When Ca2NiRhH6 in Fm-3m, cubic is calculated with PBEsol, the E_f is -0.6 eV/atom.

We ran a calculation of masses (PBEsol's bands fitted to HSE06's, with spin-orbit coupling) on ScHSe in P-6m2, hexagonal and found that its assured m*_DOS,e (HSE06) is 1.08 m_0.

We ran PBEsol on BaPdSb in P-6m2, hexagonal and found that its resistivity of a square wire of width 8 nm at 300 K is 36.0 uOhm cm.

We ran HSE06 on disilver selenide in P4/nmm, tetragonal and found that its computed smallest direct gap is 2.62 eV, its crystallographic density Dx is 6.16 g/cm^3 and its decomposition energy (negative if stable) is -51 meV atom⁻¹. Measurements on Ag2Se (P212121) find a band gap of 0.07 eV (approximate) and a density of 8.19 g/cm³.

When potassium germanium triiodide in Pna21, orthorhombic is calculated with r2SCAN+rVV10 (remark: without LO-TO splitting), the top zone-centre optical mode is 173 cm^-1.

When CsBrCl4 in P-1, triclinic is calculated with r2SCAN, the total magnetic moment per atom is 0.0 μB per atom.

We ran phonons alone in r2SCAN, at 300 K on Ti2BeAlB in Amm2, orthorhombic and found that its r2SCAN electron mean free path at 300 K is 8.4 nm.

We ran HSE06 on CaPb2Br6 in P-62m, hexagonal and found that its computed band gap is 3.3 eV.

When LiBeGe2P in P3m1, trigonal is calculated with r2SCAN, the E_f is -0.3 eV/atom.

We ran r2SCAN on ZnHfN2 in P3m1, trigonal and found that its effective hole mass mh* along the direction of largest mass is 1.61 m_0, its hole density-of-states effective mass is 1.19 m_0, its separation ΔE between the top valence band and the next lower band at the hole band edge is 0.00 eV, its closest approach in energy of the top valence band to the next lower band around the VBM is 0.00 eV and its limited electron DOS mass is 5.72 m_0.

When hexagonal trisodium phosphide is calculated with r2SCAN, the crystallographic density Dx is 1.79 g/cm^3 and the decomposition energy (negative if stable) is -173 meV atom⁻¹. Experimentally, it has a density of 1.74 g/cm³ (Na3As type, 298 K).

We ran r2SCAN+rVV10 on La2MgO4 in Cmce, orthorhombic and found that its total magnetic moment per atom is 0.0 μB per atom.

We ran r2SCAN+U on NaCo2AuO4 in P-6m2, hexagonal and found that its E_f is -1.2 eV/atom.

We ran r2SCAN+rVV10 on NaBe2As2 in P-3m1 and found that its total magnetic moment per atom is 0.0 μB per atom.

We ran Boltzmann equation in PET-OMat, on a structure that the potential relaxed and DFT didn't on rhombohedral calcium monouranate (temperature: 300) and found that its average κL at 300 K (MLIP, BTE) is 7.27 W m⁻¹ K⁻¹, its phonon thermal conductivity in the direction of highest conductivity at 300 K from Boltzmann transport calculations with an ML potential is 8.19 W m⁻¹ K⁻¹, its smallest eigenvalue of κ_lat (ML potential, phonon BTE, T = 300 K) is 5.42 W m⁻¹ K⁻¹, its lattice thermal conductivity anisotropy ratio κ_max/κ_min at 300 K (BTE, machine-learned potential) is 1.51, its direction-averaged LTC in the isotopically pure limit at 300 K (MLP-based phonon BTE) is 7.29 W m⁻¹ K⁻¹ and its mean ratio of phonon linewidth to phonon frequency at 300 K from the Boltzmann equation with MLIP force constants is 2.4 %.

When LiNbO3-type zinc metagermanate is calculated with HSE06, the computed band gap is 3.7 eV.

We ran r2SCAN on tristrontium diarsenate in R-3m, rhombohedral and found that its ε∞ is 3.15, its lowest zone-center optical phonon frequency is -25 cm^-1 and its maximum phonon frequency ω_max at Γ (with NAC) is 934 cm^-1.

We ran r2SCAN on Ge7Si in P-43m, cubic and found that its ε∞ is 15.56.

We ran r2SCAN on Cs2SrH4 in I4/mmm, tetragonal and found that its electronic contribution to the dielectric constant from r2SCAN is 2.95.

When RuIr3B in P3m1, trigonal is calculated with r2SCAN, the E_f is -0.1 eV/atom.

We ran PBEsol on MgCuAl in F-43m, cubic and found that its total magnetic moment per atom is 0.0 μB per atom.

When cubic caesium tin bromide (start: r²SCAN) is calculated with GW (G₀W₀@r2SCAN), the computed band gap is 1.2 eV.

We ran r2SCAN on Zr3AlN in Cmcm, orthorhombic and found that its E_f is -1.1 eV/atom.

When disodium tetrafluoroberyllate in R-3, rhombohedral is calculated with r2SCAN+rVV10, the static dielectric constant κ is 4.

When K2PtAs2 in Cmcm, orthorhombic is calculated with r2SCAN+rVV10, the Vzz(As) is 16.75 10²¹ V/m², the EFG asymmetry parameter η at As is 0.67, the ν_NQR(⁷⁵As) is 67.57 MHz and the ⁷⁵As quadrupole coupling constant is 125.98 MHz.

When MgZnNF in R-3m, rhombohedral is calculated with r2SCAN, the volume is 11 Å3/atom.

We ran r2SCAN+rVV10 on LuCoC in P42/mmc and found that its largest atom-resolved magnetic moment is 1.40 Bohr magnetons, its magnetization is 0.05 T, its Fermi-level spin polarization magnitude is 41 % and its energy by which FM order is favored over the best competing order is -43.7 meV per magnetic atom.

We ran PBEsol on Y3Mg2Al in P-3m1 and found that its total magnetic moment per atom is 0.0 μB per atom.

When K2Na3LiSb2 in R3m, rhombohedral is calculated with r2SCAN with spin-orbit coupling, the CB-edge spin splitting Δc from r2SCAN is 0.000 meV, the spin splitting at the top of the valence band with the r2SCAN meta-GGA is 0.000 meV, the split-off energy Δ0 at the VBM in r²SCAN is 0.547 eV, the CBM k-linear spin-splitting strength (r2SCAN+SOC) is 0.01 eV Å and the coefficient of the k-linear term in the valence-band-edge spin splitting calculated with r2SCAN is 0.00 eV Å.

We ran Boltzmann equation in PET-MAD, on a structure that the potential relaxed and DFT didn't on Fr3CuSi4 in Pmmn, orthorhombic (temperature: 300) and found that its average κL at 300 K (MLIP, BTE) is 0.54 W m⁻¹ K⁻¹, its phonon thermal conductivity in the direction of highest conductivity at 300 K from Boltzmann transport calculations with an ML potential is 1.17 W m⁻¹ K⁻¹, its smallest eigenvalue of κ_lat (ML potential, phonon BTE, T = 300 K) is 0.21 W m⁻¹ K⁻¹, its lattice thermal conductivity anisotropy ratio κ_max/κ_min at 300 K (BTE, machine-learned potential) is 5.58, its direction-averaged LTC in the isotopically pure limit at 300 K (MLP-based phonon BTE) is 0.55 W m⁻¹ K⁻¹ and its mean ratio of phonon linewidth to phonon frequency at 300 K from the Boltzmann equation with MLIP force constants is 5.0 %.

When Ca3Y5P4 in R-3m, rhombohedral is calculated with r2SCAN, the volume is 30 Å3/atom.

When NbVO2Br4 in C2, monoclinic is calculated with r2SCAN+rVV10, the total magnetic moment per atom is 0.0 μB per atom.